P4/mmm MnIr(112) on P21/c Sr2B2O5(001) was studied in r²SCAN+rVV10 (remark: this method failed a lab check: work of separation), where its ideal work of separation (W_sep) equals 1.58 J/m2.